First-principles data

We ran r²SCAN on ScNi2 on H-terminated diamond(111) and found that its interfacial energy per unit area (γ_int) is 0.88 J m⁻².
When a GdAlO3(100)/K2SO4(010) heterostructure is calculated with r2SCAN+rVV10 with HSE06 band edges (remark: 4f levels left out), the ΔE_v (GdAlO3 relative to K2SO4) is 1.44 eV and the ΔE_c (GdAlO3 relative to K2SO4) is 0.69 eV.
We ran r2SCAN+rVV10 on 1L-WTeSe/1L-Bi2Se3 (remark: unreliable, as it has next to no gap) and found that its adhesion energy is 15.50 meV Å⁻², its interlayer distance is 3.411 Å and its interface dipole barrier is -0.089 eV.
We ran r2SCAN+rVV10 with HSE06 band edges on a CdTe(110)/Ba3As2O8(01-12) heterostructure and found that its ΔE_v (CdTe relative to Ba3As2O8) is 2.62 eV and its ΔE_c (CdTe relative to Ba3As2O8) is -2.36 eV.